DFT results

* amorphous SiO2 with 4.1 OH per nm², reaction O-H* + MoCl5 → O-MoCl4* + HCl at a full inhibitor layer of (dimethylamino)trimethylsilane (bound by SiMe3(NMe2) + H* → SiC3H9* + C2H7N; 2.8 per nm²), 1.45 nm² cell: optB88-vdW//r²SCAN+rVV10 (remark: not checked against measurements; an unconfirmed saddle; one patch of a glass that a learned potential made; the slab has a lower form) transition-state level, with the zero of energy at the separated reactants 1.60 eV, ETS − EIS, with the adsorbed state as initial state (IS) 2.36 eV, shift of the transition-state energy by the inhibitor, inhibited less uninhibited surface, each at its best site 2.23 eV